DFT results

2H-copper scandium oxide
functional: GW (G₀W₀@r2SCAN)
QP weight at the VBM: 0.68
quasi-particle pole strength at the conduction band bottom: 0.78

chalcopyrite copper thiogallate
functional: GW (G₀W₀@r2SCAN)
QP weight at the VBM: 0.72
quasi-particle pole strength at the conduction band bottom: 0.79

LuCuS2 in P3m1
functional: GW (G₀W₀@r2SCAN)
QP weight at the VBM: 0.72
quasi-particle pole strength at the conduction band bottom: 0.78

Cu2SiSe2S in #36
functional: GW (G₀W₀@r2SCAN)
QP weight at the VBM: 0.72
quasi-particle pole strength at the conduction band bottom: 0.78

YCuO3 in Pbcm
functional: GW (G₀W₀@r2SCAN)
QP weight at the VBM: 0.70
quasi-particle pole strength at the conduction band bottom: 0.68

NbCuO3 in #14
functional: GW (G₀W₀@r2SCAN)
QP weight at the VBM: 0.61
quasi-particle pole strength at the conduction band bottom: 0.74

ScCuBaTe3 in #63
functional: GW (G₀W₀@r2SCAN)
QP weight at the VBM: 0.75
quasi-particle pole strength at the conduction band bottom: 0.74

ZnCuAgSiTe4 in #82
functional: GW (G₀W₀@r2SCAN)
QP weight at the VBM: 0.73
quasi-particle pole strength at the conduction band bottom: 0.75